Computed values

r2SCAN predicts that the Ru (10$\bar{1}$1) GB + C interstitial (site #1) has a GB segregation energy E$_{seg}$ per defect of -0.665 eV, a grain boundary formation energy of -0.237 J m⁻², a grain boundary expansion of 0.464 Å and a specific resistance γ$_R$ of 0.668 fΩ m².

HSE06 (VASP, on a learned potential's structure, coarse mesh) predicts that a Σ5(210) grain boundary in Ir with P in hole 1 has a GB segregation energy E$_{seg}$ per defect of -2.65 eV.

LDA (CP2K, on a learned potential's structure, grid ry: 600, mesh ang: 28, transmission mesh ang: 130) gives a Σ5(310) boundary in molybdenum with O occupying interstice 1 and S occupying interstice 2 a specific resistance γ$_R$ of 1.587 fΩ m².

PET-MAD (a learned potential) gives Si hopping along Si¹⁺-Si¹⁺-O at a Si(110)/SiO2 interface, model A (entry 61: Si-Si 2.31 Å, Si-O-Si 150°) at -0.3% strain an energy after the jump minus energy before of -2.26 eV.